First-principles data

scalar-relativistic MP2 predicts that an isolated system of one neutral silver atom and one neutral indium atom (lowest electronic state found, head-on collision, by centre-of-mass energy) (remark: not checked against measurements) has a distance of closest approach (at 1 eV) of 2.005 Å, a distance of closest approach (at 3 eV) of 1.902 Å, a distance of closest approach (at 10 eV) of 1.715 Å, a distance of closest approach (at 30 eV) of 1.496 Å, a distance of closest approach (at 100 eV) of 1.227 Å and a distance of closest approach (at 300 eV) of 0.968 Å.
RPBE-D3//r²SCAN+rVV10 gives atomic N adsorbed on 4H-SiC(0001), with one H on each top Si atom (coverage 1.02 per nm², reacted: NH (with H from the surface, on Si)) (remark: not checked against measurements; other products may be lower) a reactive adsorption energy from the gas (negative if exothermic) of -3.71 eV.
RPBE on rescaled rev-vdW-DF2 geometries predicts that subsurface interstitial Cl under the Cu(111) surface (2.0 Cl atoms/nm², most stable site 2.15 to 4.3 Å deep) (remark: the same calculation in rev-vdW-DF2 missed its lab check on pure metals; a whole plane shifted sideways, so it may depend on the slab's size; metastable, as a structure with a displaced host atom lies lower) has an absorption energy (Cl taken from gaseous HCl minus ½ H2, negative if exothermic) of 3.92 eV and an energy relative to Cl on the surface of 4.66 eV.
DFT (r2SCAN) predicts that palladium at the yttrium position in cubic Y2O3 (Ia-3, #206) (on the 8a site with 6 O neighbours at a mean 2.28 Å) has a distance from the Pd atom to its nearest neighbour, O (charge -3) of 2.08 Å and a displacement of the Pd atom from the lattice site (charge -3) of 1.28 Å.
RPBE//rev-vdW-DF2 gives CH3 on the methylcyclopentadienyl-modified Ir(111) slab (initial MeCp surface density 1.9 per nm²) (1.61 nm² cell) (remark: the same calculation in rev-vdW-DF2 missed its lab check on clean surfaces; the clean surface's cell may differ in width) a change in adsorption energy from the clean surface (positive if weaker) of 0.10 eV.
ωB97M-V//ωB97X-D3(BJ) gives gaseous Ni(O2CH)2 (name: bis(formato)nickel) a Ni 3d share of the extra electron's orbital in the relaxed anion of 86 %, a Ni 4s share of the extra electron's orbital in the relaxed anion of 11 % and a root-mean-square radius of the extra electron's orbital in the relaxed anion of 1.0 Å.
binary-encounter-Bethe (BEB) theory on Hartree-Fock orbitals with an ωB97M-V threshold predicts that gaseous GaMe(nPr) (name: methyl(propyl)gallium) (remark: not checked against measurements) has a total electron-impact ionization cross section at 8 eV of 0.242 Å², a total electron-impact ionization cross section at 10 eV of 0.660 Å², a total electron-impact ionization cross section at 12 eV of 1.22 Å², a total electron-impact ionization cross section at 15 eV of 2.48 Å², a total electron-impact ionization cross section at 20 eV of 5.74 Å² and a total electron-impact ionization cross section at 30 eV of 10.3 Å².
LAK on r²SCAN geometries gives an O atom (bonded to 1 Ga and 3 Zn at 1.89 to 2.04 Å) in a-In–Ga–Zn–O with cation ratio In:Ga:Zn = 2:1:1 (defect-free, quenched sample 4) (remark: such values missed their lab check; a learned potential made the glass) a quadrupole coupling C_Q of ¹⁷O of -2.88 MHz.